First-principles data

Rb₂LiIrH₆ (P-3m1) by HSE06 hybrid DFT → mean electron mass 0.98 m_e